Simulation summary

BaBiFSe2 in P4/nmm, +1.5% axial strain in the [110] direction
functional: GLLB-SC
direction-averaged hole mass m_h (harmonic mean): 0.340 m₀

CrPt2 in Cmcm
functional: SOGGA
calculated band gap E_g: 0.00 eV

Al6Co5 in Immm, +0.8% axial strain in the [100] direction
functional: LDA
electronic DOS in a window of about ±0.4 eV centered on the Fermi energy: 0.474 states/eV per atom

Ta4Ru in I4/m
functional: PET-OMat-S (machine-learned potential)
frequency of the lowest Γ-point optical mode (negative values denote imaginary frequencies): 127.5 cm-1